Relaxed structures from a DFT study of an N vacancy near the interface of Si3N4 on GaN(1-100)

They can include metastable forms and reference structures, such as a clean host or a free molecule. Learned potentials proposed many of the starting structures, and made any amorphous part.

A periodic cell (Ga80H18N149Si50, net moment 1 μB), relaxed in r2SCAN:
297
Lattice="12.7344 0 0 0 10.3688 0 -0.7444 -0.0573 24.4299" pbc="T T T"
H 7.71 9.919 0
Ga 4.688 2.43 0.459
Ga 10.948 2.444 0.529
Ga 7.789 2.596 0.457
N 4.565 4.475 0.538
N 1.429 9.607 0.622
Ga 1.475 2.533 0.673
N 1.313 4.576 0.721
N 7.699 4.611 0.703
N 10.847 9.692 0.694
N 10.837 4.461 0.756
Ga 1.284 7.688 0.92
Ga 10.842 7.728 0.934
Ga 4.559 7.756 0.937
N 4.737 9.697 0.862
Ga 7.719 7.72 0.966
N 7.77 9.659 0.985
N 9.344 1.953 1.542
Ga 12.544 10.336 1.523
N 3.102 1.942 1.618
N 12.547 1.921 1.56
N 6.254 1.997 1.588
Ga 2.976 5.138 1.614
Ga 3.034 10.349 1.648
Ga 9.36 0.016 1.738
Ga 6.11 5.134 1.689
Ga 9.287 5.14 1.741
Ga 12.452 5.142 1.703
Ga 6.222 0.063 1.801
N 2.92 7.089 1.76
N 6.11 7.071 1.843
N 9.288 7.079 1.879
N 12.42 7.101 1.853
Ga 12.525 2.538 3.439
Ga 9.343 2.561 3.443
N 12.527 9.716 3.425
Ga 3.031 2.576 3.469
Ga 6.181 2.577 3.468
N 3.03 4.531 3.505
N 6.157 4.511 3.508
N 9.324 4.5 3.546
N 12.509 4.489 3.519
N 2.98 9.707 3.481
Ga 2.941 7.741 3.573
Ga 6.139 7.77 3.621
Ga 9.321 7.756 3.647
Ga 12.484 7.759 3.625
N 6.163 9.733 3.597
N 9.357 9.718 3.554
N 1.4 1.925 4.373
N 7.765 1.939 4.409
N 10.936 1.926 4.393
N 4.589 1.961 4.449
Ga 1.392 5.134 4.411
Ga 1.376 10.339 4.387
Ga 10.964 10.347 4.425
Ga 4.548 -0.002 4.46
Ga 7.767 -0.004 4.471
Ga 10.925 5.141 4.464
Ga 4.634 5.187 4.528
Ga 7.738 5.164 4.456
N 1.359 7.089 4.478
N 4.53 7.14 4.494
N 7.72 7.116 4.528
N 10.908 7.096 4.534
Ga 1.357 2.536 6.24
N 1.364 9.663 6.228
Ga 4.467 2.627 6.311
Ga 7.733 2.572 6.264
Ga 10.92 2.55 6.259
N 1.366 4.487 6.253
N 7.75 4.513 6.277
N 10.914 4.5 6.297
Ga 1.376 7.699 6.305
Ga 10.912 7.737 6.344
Ga 4.545 7.76 6.32
Ga 7.73 7.773 6.338
N 4.529 9.71 6.278
N 7.742 9.726 6.287
N 10.943 9.693 6.263
Ga 6.128 5.207 7.105
Ga 6.127 0.007 7.159
N 2.905 1.874 7.22
N 9.327 1.924 7.193
N 12.512 1.9 7.19
N 6.112 1.978 7.188
Ga 3.005 5.028 7.176
Ga -0.217 5.125 7.202
Ga 9.32 5.146 7.225
N 2.977 7.025 7.206
N 9.308 7.099 7.244
N 12.512 7.078 7.221
N 6.138 7.155 7.245
Ga -0.2 10.314 7.189
Ga 2.925 10.309 7.188
Ga 9.349 10.342 7.175
Ga 2.959 2.559 9.049
Ga 6.142 2.609 9.045
Ga 9.334 2.553 9.046
N -0.219 4.471 9.034
N 6.12 4.554 8.98
Ga -0.247 7.715 9.043
Ga 2.954 7.711 9.033
N -0.192 9.669 9.026
N 2.951 9.67 9.015
N 6.143 9.739 8.969
N 9.335 9.682 8.983
Ga -0.204 2.519 9.05
N 2.977 4.508 9.059
N 9.286 4.501 9.059
Ga 9.281 7.728 9.075
Ga 6.129 7.781 9.076
Ga 4.555 0.025 9.866
Ga 7.746 -0.009 9.868
Ga 10.903 5.089 9.948
N 10.885 7.041 9.935
N 1.347 7.076 9.94
Ga 10.927 10.284 9.91
N 1.4 1.888 10.002
N 10.933 1.87 9.968
N 4.546 1.985 10.003
N 7.741 1.955 9.983
Ga 1.367 5.12 9.959
Ga 4.576 5.169 9.995
Ga 7.689 5.159 10.008
N 4.537 7.119 9.978
N 7.688 7.109 10.031
Ga 1.389 10.302 9.993
N 7.75 9.686 11.633
N 4.607 9.775 11.638
Ga 1.292 7.726 11.744
N 10.939 9.581 11.69
Ga 1.448 2.514 11.839
Ga 10.966 2.453 11.825
Ga 7.787 2.599 11.848
N 10.893 4.395 11.75
N 1.399 4.46 11.783
Ga 10.826 7.64 11.758
Ga 4.481 7.817 11.776
Ga 4.557 2.668 11.866
N 4.607 4.615 11.866
N 7.645 4.552 11.879
Ga 7.644 7.761 11.889
N 1.423 9.682 11.856
Ga 6.218 0.05 12.539
N 6.167 1.971 12.644
N -0.307 6.956 12.628
Ga 9.35 10.145 12.618
Ga -0.243 4.957 12.706
N 2.851 7.097 12.7
N 9.371 1.736 12.784
N -0.107 1.845 12.754
Ga 9.32 4.96 12.774
Ga 2.939 5.163 12.753
N 9.263 6.942 12.762
Ga -0.237 10.24 12.754
Ga 3.13 10.33 12.763
N 5.996 7.37 12.929
N 3.028 1.923 12.976
Ga 6.114 5.301 13.033
H 6.159 2.148 13.651
N 3.835 9.168 14.141
H 11.954 9.89 14.141
Si 2.666 7.981 14.224
N 8.956 9.204 14.208
N -0.317 4.041 14.349
Si -0.301 7.418 14.294
N 9.288 3.889 14.362
N 3.166 4.346 14.407
Si 9.274 7.547 14.439
Si 5.448 8.559 14.354
N 6.362 9.977 14.367
Si 9.569 2.197 14.505
Si -0.113 2.38 14.46
Si 2.908 2.661 14.646
N 1.052 8.451 14.608
N 6.018 5.001 14.984
N 10.879 7.515 14.957
N 11.155 1.782 15.127
Si 7.866 10.048 15.184
N 1.396 2.148 15.395
N 0.286 6.286 15.415
Si 4.475 4.424 15.518
N 8.423 6.33 15.491
H 11.155 0.864 15.556
N 8.57 1.238 15.625
N 2.872 7.147 15.686
N 5.569 7.577 15.749
N 4.27 2.653 15.803
Si 9.177 4.69 15.849
Si -0.362 4.824 15.848
H 10.934 7.298 15.946
Si 6.761 6.314 16.03
Si 1.27 7.444 16.09
H 7.326 3.52 16.441
N 10.774 4.854 16.511
N 7.678 9.054 16.547
Si 4.19 7.116 16.688
H 6.701 8.816 16.693
N 2.228 0.112 16.892
N 8.248 3.569 16.877
N 4.262 5.372 16.982
Si 1.617 1.759 17.14
H 1.587 4.87 17.109
N 0.645 4.509 17.234
Si 8.646 1.892 17.296
Si 4.424 2.241 17.468
N 0.792 8.021 17.566
H 9.902 9.77 17.567
Si 1.038 9.722 17.847
N 6.61 6.261 17.893
Si 8.529 9.47 17.946
N 12.043 9.952 17.939
N 4.785 0.6 18.025
N 2.849 2.522 18.141
Si 10.859 5.347 18.121
N 3.842 8.099 18.076
Si 3.43 9.844 18.097
N 5.623 3.291 18.234
Si 5.372 5.093 18.246
N 7.74 0.672 18.308
N 0.234 2.008 18.27
N 10.098 2.122 18.276
N 10.902 7.041 18.301
Si 12.081 8.216 18.469
Si 11.5 1.053 18.705
Si 0.372 3.71 18.726
H 2.326 6.204 18.865
Si 6.21 0.277 19.029
N 9.33 5.137 18.975
N 8.46 8.082 18.962
N 11.577 4.231 19.241
N 2.087 9.851 19.234
Si 6.858 7.51 19.276
Si 9.964 3.525 19.412
Si 9.536 6.846 19.39
Si 3.419 7.004 19.412
N 6.04 9.007 19.411
N 4.759 5.853 19.705
Si 5.802 2.776 19.904
Si 2.763 2.89 19.864
N 1.571 4.174 19.92
H 7.517 4.358 19.891
N -0.146 8.366 20.079
H 5.327 8.933 20.133
N 11.046 0.458 20.361
N 6.018 1.179 20.509
N 4.319 3.271 20.503
Si 1.485 8.934 20.519
N 6.968 3.843 20.584
N 2.828 7.841 20.815
N 9.46 2.836 20.935
N 2.121 1.818 21.01
H 12.08 3.361 20.966
N 9.98 6.892 21.009
N 6.884 7.221 21.003
Si 4.78 4.804 21.115
H 10.697 6.189 21.211
Si 11.874 9.507 21.168
H 7.03 6.264 21.289
H 2.783 1.152 21.386
Si 1.749 4.985 21.471
Si 10.627 1.711 21.557
N -0.627 2.534 21.552
N 0.695 9.786 21.809
Si 8.032 3.239 21.879
N 3.351 5.217 21.882
Si 0.963 2.325 22.161
Si 5.89 1.016 22.299
N 1.162 6.397 22.363
Si 9.786 7.829 22.389
Si 6.937 8.268 22.442
H 11.573 3.898 22.49
Si 2.625 7.457 22.507
N 10.983 9.059 22.537
N 8.515 9.035 22.642
N 1.219 3.923 22.673
N 5.582 4.849 22.689
N 5.74 9.59 22.67
N 7.123 2.108 22.908
N 8.453 4.61 22.858
N 11.461 4.845 22.875
N 2.689 9.187 23.112
N 10.146 1.324 23.197
N 4.433 1.263 23.309
Si 0.339 5.203 23.443
Si 4.075 5.296 23.437
Si 9.835 10.024 23.387
Si 1.215 10.081 23.387
Si 6.996 5.337 23.526
Si 4.185 9.928 23.536
N 1.026 1.391 23.573
Si 9.958 5.16 23.584
N 9.897 6.823 23.736
N 3.748 6.93 23.685
N 6.896 7.035 23.651
H 0.021 6.798 24.103

A periodic cell (Ga80H18N149Si50, charge +1), relaxed in r2SCAN:
297
Lattice="12.7344 0 0 0 10.3688 0 -0.7444 -0.0573 24.4299" pbc="T T T"
H 7.706 9.908 0
Ga 4.681 2.419 0.447
Ga 7.785 2.589 0.448
Ga 10.94 2.44 0.52
N 4.554 4.465 0.539
N 1.423 9.605 0.624
Ga 1.462 2.526 0.658
N 1.292 4.571 0.707
N 7.685 4.604 0.714
N 10.842 9.688 0.695
N 10.824 4.457 0.76
Ga 1.272 7.686 0.911
Ga 10.834 7.725 0.931
Ga 4.55 7.751 0.933
N 4.733 9.689 0.863
Ga 7.712 7.713 0.966
N 7.766 9.651 0.987
N 9.337 1.95 1.544
Ga 12.537 10.335 1.515
N 3.093 1.928 1.605
N 12.54 1.92 1.558
N 6.25 1.991 1.585
Ga 2.951 5.137 1.569
Ga 3.027 10.336 1.635
Ga 9.355 0.012 1.734
Ga 6.095 5.127 1.687
Ga 9.275 5.136 1.743
Ga 12.438 5.142 1.695
Ga 6.217 0.054 1.795
N 2.911 7.083 1.764
N 6.098 7.061 1.848
N 9.279 7.074 1.883
N 12.412 7.099 1.853
Ga 12.516 2.54 3.429
Ga 3.011 2.556 3.439
Ga 6.188 2.57 3.449
Ga 9.34 2.556 3.438
N 12.525 9.72 3.425
N 2.967 4.512 3.458
N 6.117 4.51 3.536
N 12.489 4.492 3.52
N 2.979 9.699 3.48
N 9.299 4.496 3.557
Ga 2.929 7.736 3.57
Ga 6.131 7.753 3.622
Ga 9.313 7.756 3.646
Ga 12.472 7.764 3.618
N 6.161 9.716 3.596
N 9.353 9.717 3.556
N 1.397 1.932 4.369
N 7.759 1.936 4.413
N 10.934 1.929 4.394
N 4.589 1.953 4.418
Ga 1.36 5.148 4.4
Ga 4.523 5.155 4.417
Ga 1.372 10.348 4.379
Ga 10.962 10.35 4.423
Ga 4.549 10.352 4.441
Ga 10.907 5.146 4.46
Ga 7.719 5.165 4.46
N 1.349 7.101 4.485
N 4.52 7.092 4.513
N 7.71 7.11 4.533
N 10.9 7.1 4.537
Ga 7.764 10.356 4.47
Ga 1.378 2.559 6.227
N 1.379 9.706 6.231
Ga 4.57 2.563 6.257
Ga 7.757 2.567 6.263
Ga 10.934 2.555 6.255
N 1.398 4.514 6.251
N 7.707 4.518 6.292
N 10.913 4.506 6.297
Ga 1.359 7.746 6.301
Ga 10.907 7.745 6.344
Ga 4.54 7.769 6.322
Ga 7.727 7.759 6.34
N 4.544 9.719 6.271
N 7.748 9.712 6.289
N 10.952 9.701 6.264
Ga 2.949 -0.016 7.177
Ga 6.148 -0.006 7.165
N -0.195 1.922 7.184
N 9.343 1.929 7.193
N 2.98 1.96 7.179
N 6.148 1.97 7.205
Ga -0.216 5.142 7.201
Ga 9.321 5.149 7.233
Ga 2.958 5.161 7.207
N 2.96 7.101 7.217
N 6.118 7.111 7.243
N 9.304 7.099 7.247
N 12.513 7.094 7.219
Ga -0.196 10.335 7.191
Ga 9.357 10.342 7.177
Ga 6.177 5.18 7.257
Ga -0.191 2.536 9.05
Ga 2.984 2.584 9.042
N -0.205 4.488 9.028
N 2.999 4.535 9.034
Ga -0.243 7.73 9.046
N -0.181 9.684 9.023
N 2.96 9.717 9.003
N 6.151 9.733 8.97
N 9.345 9.684 8.983
Ga 6.163 2.592 9.08
Ga 9.348 2.554 9.053
N 6.137 4.537 9.059
N 9.292 4.503 9.062
Ga 9.287 7.732 9.081
Ga 2.954 7.761 9.053
Ga 6.131 7.779 9.088
Ga 4.566 0.036 9.874
Ga 7.76 -0.015 9.877
N 10.892 7.048 9.934
N 1.355 7.094 9.939
Ga 10.936 10.291 9.914
N 1.422 1.911 9.985
N 7.76 1.949 9.995
N 10.949 1.877 9.965
N 4.556 1.996 10.008
Ga 1.376 5.138 9.961
Ga 10.914 5.096 9.952
Ga 4.576 5.186 10.028
N 4.534 7.134 9.981
N 7.693 7.11 10.034
Ga 1.395 10.325 9.996
Ga 7.721 5.163 10.053
N 7.758 9.687 11.638
N 4.615 9.783 11.64
N 10.903 4.399 11.748
N 10.948 9.585 11.688
Ga 1.461 2.523 11.837
Ga 10.977 2.457 11.829
N 1.413 4.469 11.774
Ga 10.833 7.644 11.762
Ga 1.296 7.737 11.752
Ga 4.487 7.827 11.791
Ga 7.804 2.598 11.867
Ga 4.565 2.676 11.882
N 7.659 4.55 11.901
N 4.61 4.622 11.88
Ga 7.652 7.765 11.903
N 1.433 9.693 11.85
Ga 6.226 0.052 12.548
N 6.175 1.974 12.65
N -0.301 6.96 12.625
Ga 9.362 10.146 12.625
N -0.094 1.85 12.746
Ga -0.233 4.961 12.707
N 2.855 7.104 12.701
Ga 3.138 -0.031 12.768
N 9.385 1.736 12.787
Ga 9.336 4.962 12.79
Ga 2.942 5.172 12.768
N 9.272 6.943 12.763
Ga -0.228 10.245 12.755
N 6.003 7.373 12.933
N 3.035 1.93 12.974
Ga 6.123 5.307 13.051
H 6.167 2.15 13.657
N 3.842 9.172 14.14
H 11.96 9.895 14.139
Si 2.67 7.987 14.229
N 8.96 9.202 14.207
N -0.31 4.042 14.344
Si -0.295 7.419 14.296
N 9.298 3.886 14.367
N 3.168 4.349 14.413
Si 9.28 7.546 14.446
Si 5.454 8.565 14.366
N 6.368 9.981 14.373
Si 9.582 2.195 14.512
Si -0.103 2.382 14.459
N 1.056 8.454 14.606
Si 2.913 2.663 14.651
N 6.022 5.002 14.991
N 10.885 7.516 14.959
N 11.168 1.78 15.124
Si 7.875 10.048 15.189
N 1.402 2.145 15.392
N 0.295 6.283 15.409
Si 4.478 4.424 15.524
N 8.427 6.328 15.491
H 11.172 0.867 15.565
N 8.581 1.236 15.627
N 2.877 7.151 15.687
N 4.275 2.653 15.802
Si -0.357 4.824 15.847
N 5.573 7.578 15.754
Si 9.181 4.687 15.855
H 10.942 7.298 15.947
Si 6.767 6.317 16.038
Si 1.274 7.443 16.091
H 7.327 3.519 16.44
N 10.78 4.853 16.511
N 7.686 9.049 16.548
Si 4.193 7.116 16.692
H 6.707 8.822 16.698
N 2.228 0.107 16.891
N 8.249 3.566 16.877
N 4.263 5.371 16.985
Si 1.618 1.754 17.14
H 1.591 4.866 17.111
N 0.648 4.506 17.231
Si 8.646 1.89 17.299
Si 4.426 2.237 17.469
N 0.79 8.018 17.565
H 9.906 9.768 17.575
Si 1.037 9.719 17.846
N 6.612 6.259 17.896
N 12.042 9.949 17.937
N 4.785 0.596 18.027
Si 8.533 9.468 17.95
N 2.85 2.518 18.138
Si 10.861 5.345 18.122
N 3.842 8.096 18.08
Si 3.429 9.841 18.098
N 5.623 3.288 18.236
Si 5.373 5.09 18.249
N 7.739 0.669 18.308
N 0.233 2.005 18.266
N 10.098 2.121 18.276
N 10.899 7.039 18.298
Si 12.078 8.213 18.466
Si 11.499 1.05 18.703
Si 0.37 3.706 18.722
H 2.322 6.2 18.864
Si 6.21 0.273 19.03
N 9.329 5.134 18.973
N 8.459 8.08 18.967
N 11.577 4.227 19.242
N 2.085 9.846 19.234
Si 6.858 7.508 19.279
Si 9.962 3.524 19.411
Si 9.535 6.842 19.388
Si 3.416 6.998 19.412
N 6.039 9.004 19.415
N 4.757 5.849 19.706
Si 5.798 2.772 19.905
Si 2.761 2.883 19.859
N 1.569 4.167 19.917
H 7.51 4.356 19.894
N -0.151 8.361 20.076
H 5.315 8.928 20.126
N 11.042 0.454 20.36
N 6.017 1.175 20.511
N 4.315 3.265 20.505
Si 1.48 8.926 20.514
N 6.959 3.843 20.589
N 2.822 7.834 20.816
N 9.453 2.834 20.935
N 2.11 1.809 21
H 12.074 3.35 20.955
N 9.975 6.884 21.009
N 6.881 7.213 21.006
Si 4.777 4.799 21.113
H 10.694 6.183 21.211
Si 11.869 9.502 21.165
H 7.049 6.258 21.288
H 2.754 1.116 21.355
Si 1.745 4.977 21.463
Si 10.619 1.706 21.554
N -0.636 2.531 21.553
N 0.692 9.779 21.806
Si 8.025 3.234 21.878
N 3.346 5.216 21.879
Si 0.957 2.316 22.152
Si 5.886 1.009 22.296
N 1.15 6.387 22.357
Si 9.781 7.824 22.387
Si 6.931 8.261 22.44
H 11.559 3.887 22.481
Si 2.614 7.446 22.503
N 10.978 9.056 22.537
N 8.509 9.028 22.646
N 1.216 3.913 22.668
N 5.573 4.839 22.695
N 5.735 9.583 22.671
N 7.118 2.101 22.909
N 8.44 4.601 22.867
N 11.446 4.833 22.873
N 2.682 9.177 23.116
N 10.139 1.32 23.197
N 4.428 1.254 23.31
Si 0.326 5.19 23.425
Si 4.066 5.287 23.432
Si 9.828 10.018 23.384
Si 1.209 10.073 23.382
Si 6.984 5.331 23.529
Si 4.18 9.92 23.531
N 1.018 1.383 23.566
Si 9.946 5.155 23.583
N 9.889 6.818 23.736
N 3.731 6.917 23.69
N 6.884 7.028 23.654
H 0.021 6.808 24.091

A periodic cell (Ga80H18N149Si50, charge +1), relaxed in HSE06:
297
Lattice="12.7344 0 0 0 10.3688 0 -0.7444 -0.0573 24.4299" pbc="T T T"
Ga 4.683 2.417 0.448
Ga 7.785 2.592 0.446
Ga 10.938 2.437 0.518
N 4.558 4.466 0.535
N 1.428 9.608 0.623
Ga 1.464 2.525 0.654
N 1.296 4.574 0.703
N 7.687 4.607 0.709
N 10.844 9.69 0.692
N 10.826 4.456 0.755
Ga 1.277 7.686 0.907
Ga 10.835 7.725 0.925
Ga 4.551 7.751 0.929
N 4.732 9.689 0.859
Ga 7.713 7.71 0.962
N 7.766 9.649 0.984
N 9.336 1.95 1.543
Ga 12.539 10.335 1.512
N 3.094 1.93 1.603
N 12.541 1.921 1.554
N 6.251 1.992 1.585
Ga 2.954 5.139 1.564
Ga 3.028 10.337 1.631
Ga 9.355 0.011 1.73
Ga 6.098 5.129 1.68
Ga 9.278 5.138 1.736
Ga 12.44 5.144 1.687
Ga 6.218 0.054 1.789
N 2.914 7.085 1.762
N 6.098 7.062 1.846
N 12.414 7.101 1.848
N 9.282 7.076 1.879
Ga 12.517 2.541 3.426
Ga 3.011 2.557 3.437
Ga 6.189 2.571 3.448
Ga 9.341 2.557 3.436
N 12.526 9.721 3.423
N 2.969 4.513 3.454
N 6.119 4.512 3.531
N 12.491 4.494 3.514
N 2.98 9.701 3.478
N 9.3 4.498 3.551
Ga 2.931 7.737 3.568
Ga 6.133 7.754 3.619
Ga 9.315 7.756 3.642
Ga 12.474 7.764 3.614
N 6.162 9.718 3.591
N 9.354 9.718 3.553
N 1.398 1.934 4.368
N 7.76 1.937 4.412
N 10.935 1.93 4.391
N 4.589 1.953 4.416
Ga 1.362 5.149 4.397
Ga 4.525 5.16 4.405
Ga 1.373 10.348 4.377
Ga 10.962 10.35 4.42
Ga 4.55 10.351 4.438
Ga 10.909 5.146 4.456
Ga 7.72 5.165 4.457
N 1.351 7.103 4.483
N 4.522 7.094 4.512
N 7.712 7.111 4.53
N 10.902 7.101 4.534
Ga 7.765 10.356 4.467
Ga 1.379 2.559 6.226
N 1.399 4.514 6.249
N 1.38 9.707 6.229
Ga 4.57 2.548 6.256
Ga 7.757 2.567 6.262
Ga 10.936 2.554 6.253
N 7.708 4.518 6.289
N 10.914 4.506 6.294
Ga 1.36 7.746 6.299
Ga 10.909 7.744 6.342
Ga 4.541 7.767 6.321
Ga 7.729 7.759 6.338
N 4.546 9.72 6.269
N 7.75 9.713 6.286
N 10.953 9.702 6.262
Ga 6.15 -0.008 7.165
N -0.194 1.923 7.184
N 9.344 1.929 7.192
N 2.98 1.959 7.179
N 6.149 1.97 7.204
Ga -0.216 5.141 7.199
Ga 9.323 5.148 7.231
Ga 2.952 5.163 7.21
N -0.22 7.094 7.219
N 2.961 7.101 7.217
N 6.12 7.112 7.242
N 9.306 7.099 7.245
Ga -0.195 10.335 7.19
Ga 9.358 10.341 7.175
Ga 2.949 10.35 7.177
Ga 6.187 5.183 7.26
Ga 2.985 2.583 9.043
N -0.204 4.488 9.027
N 2.999 4.534 9.033
Ga -0.241 7.728 9.047
N -0.18 9.684 9.022
N 2.962 9.716 9.002
N 6.152 9.732 8.97
N 9.346 9.684 8.982
Ga -0.19 2.535 9.05
Ga 6.163 2.591 9.079
Ga 9.349 2.553 9.052
N 6.138 4.537 9.058
N 9.293 4.503 9.061
Ga 9.289 7.73 9.082
Ga 2.955 7.759 9.054
Ga 6.132 7.778 9.09
Ga 4.567 0.034 9.875
Ga 7.761 -0.016 9.876
N 10.894 7.048 9.937
N 1.356 7.094 9.943
Ga 10.937 10.29 9.913
N 1.422 1.911 9.987
N 7.761 1.949 9.992
N 10.95 1.878 9.966
N 4.556 1.995 10.007
Ga 1.376 5.136 9.963
Ga 10.915 5.095 9.953
Ga 4.577 5.185 10.027
N 4.535 7.133 9.984
N 7.694 7.109 10.035
Ga 1.396 10.323 9.995
Ga 7.721 5.16 10.055
N 7.759 9.685 11.636
N 4.616 9.781 11.64
N 10.949 9.585 11.687
Ga 1.462 2.521 11.841
Ga 10.977 2.456 11.831
N 10.904 4.398 11.75
N 1.413 4.467 11.776
Ga 10.835 7.642 11.767
Ga 1.297 7.734 11.757
Ga 4.486 7.827 11.796
Ga 7.803 2.593 11.867
Ga 4.566 2.671 11.884
N 7.659 4.546 11.903
N 4.611 4.617 11.878
Ga 7.656 7.764 11.905
N 1.435 9.692 11.85
Ga 6.228 0.045 12.548
N 6.176 1.966 12.647
N -0.298 6.958 12.63
Ga 9.362 10.144 12.623
N -0.093 1.851 12.749
Ga -0.232 4.96 12.71
N 2.856 7.098 12.701
N 9.384 1.735 12.786
Ga 9.336 4.957 12.792
Ga 2.945 5.166 12.767
N 9.272 6.939 12.762
Ga -0.227 10.245 12.752
Ga 3.138 10.333 12.769
N 6.005 7.369 12.932
N 3.035 1.927 12.978
Ga 6.122 5.304 13.05
H 6.169 2.14 13.652
N 3.848 9.159 14.129
H 11.966 9.873 14.139
Si 2.674 7.977 14.23
N 8.959 9.191 14.199
N -0.307 4.045 14.349
Si -0.294 7.418 14.299
N 9.301 3.879 14.368
N 3.176 4.344 14.411
Si 9.278 7.537 14.445
Si 5.459 8.553 14.358
N 6.374 9.969 14.37
Si 9.584 2.19 14.511
Si -0.102 2.384 14.46
N 1.062 8.446 14.608
Si 2.912 2.664 14.655
N 6.019 4.999 14.991
N 10.883 7.506 14.957
N 11.171 1.775 15.115
Si 7.882 10.038 15.186
N 1.401 2.147 15.395
N 0.291 6.287 15.422
Si 4.478 4.424 15.529
N 8.421 6.317 15.485
H 11.177 0.862 15.552
N 8.589 1.224 15.624
N 2.878 7.151 15.692
N 4.268 2.657 15.811
N 5.576 7.575 15.753
Si 9.178 4.679 15.855
Si -0.363 4.826 15.852
H 10.941 7.277 15.942
Si 6.76 6.307 16.035
Si 1.276 7.449 16.096
H 7.325 3.516 16.457
N 10.774 4.853 16.512
N 7.698 9.038 16.543
Si 4.197 7.117 16.695
H 6.723 8.791 16.678
N 2.219 0.111 16.905
N 8.253 3.554 16.876
N 4.266 5.374 16.986
Si 1.612 1.757 17.143
H 1.573 4.87 17.125
N 0.635 4.501 17.236
Si 8.648 1.878 17.294
Si 4.414 2.244 17.477
N 0.788 8.025 17.569
H 9.903 9.777 17.599
N 6.608 6.259 17.892
Si 1.03 9.723 17.863
N 12.037 9.947 17.947
N 4.773 0.606 18.036
Si 8.525 9.465 17.952
N 2.839 2.525 18.142
Si 10.86 5.337 18.125
N 3.841 8.101 18.08
Si 3.423 9.845 18.105
N 5.617 3.292 18.24
N 7.729 0.665 18.297
N 0.231 1.997 18.271
N 10.093 2.11 18.28
Si 5.372 5.091 18.251
N 10.902 7.031 18.311
Si 12.075 8.213 18.47
Si 11.495 1.048 18.71
Si 0.363 3.697 18.725
H 2.338 6.186 18.858
Si 6.203 0.278 19.026
N 9.33 5.128 18.972
N 8.453 8.073 18.963
N 11.568 4.213 19.241
N 2.084 9.845 19.242
Si 6.85 7.509 19.274
Si 9.955 3.515 19.409
Si 9.53 6.836 19.388
Si 3.42 6.999 19.41
N 6.035 9.007 19.404
N 4.771 5.859 19.708
Si 5.787 2.772 19.907
Si 2.751 2.889 19.861
N 1.561 4.171 19.919
H 7.5 4.352 19.897
N -0.153 8.368 20.079
H 5.335 8.934 20.135
N 11.047 0.463 20.366
N 6.015 1.178 20.511
N 4.306 3.272 20.503
Si 1.477 8.921 20.518
N 6.947 3.846 20.592
N 2.814 7.826 20.812
N 9.442 2.829 20.933
N 2.101 1.813 20.997
H 12.066 3.344 20.951
N 9.965 6.881 21.01
N 6.877 7.228 21.005
Si 4.78 4.802 21.11
H 10.678 6.179 21.216
Si 11.869 9.508 21.166
H 2.739 1.116 21.349
H 6.993 6.27 21.292
Si 1.748 4.975 21.465
Si 10.612 1.709 21.557
N -0.647 2.54 21.567
N 0.691 9.771 21.811
Si 8.016 3.233 21.877
N 3.349 5.227 21.875
Si 0.95 2.316 22.15
Si 5.884 1.01 22.297
N 1.156 6.379 22.364
Si 9.773 7.824 22.385
Si 6.931 8.265 22.442
H 11.565 3.901 22.474
Si 2.618 7.435 22.498
N 10.968 9.057 22.527
N 1.219 3.911 22.667
N 5.573 4.845 22.69
N 8.507 9.028 22.654
N 5.739 9.589 22.675
N 7.111 2.105 22.911
N 8.441 4.597 22.866
N 11.451 4.841 22.876
N 2.686 9.172 23.111
N 10.128 1.319 23.198
N 4.43 1.252 23.312
Si 0.33 5.186 23.426
Si 4.069 5.29 23.43
Si 9.826 10.017 23.382
Si 1.215 10.072 23.382
Si 6.987 5.331 23.525
Si 4.181 9.918 23.53
N 1.022 1.382 23.564
Si 9.947 5.155 23.581
N 6.884 7.028 23.65
N 9.883 6.817 23.733
N 3.734 6.918 23.689
H 0.014 6.821 24.08
H 6.96 9.843 24.427
